Simulation summary

At the harmonic transition-state theory on RPBE//rev-vdW-DF2 level, BBB(ads) → B2(ads) + B(ads) on the Mo(321) surface shows a log₁₀ of the forward rate constant kf (s⁻¹) at 200 °C of 1.4, a log₁₀ of the forward rate constant kf (s⁻¹) at 300 °C of 3.5, a log₁₀ of the forward rate constant kf (s⁻¹) at 400 °C of 5.0 and a log10 of the reverse rate constant in s⁻¹ at 300 °C, per site at unit coverages of 7.7. At the r2SCAN+rVV10//rev-vdW-DF2 level, the reaction CH2NH2* → CH2NH* + H* on Ru(10-11) (remark: not checked against measurements) shows a reaction energy for separately adsorbed reactants and products of -0.66 eV.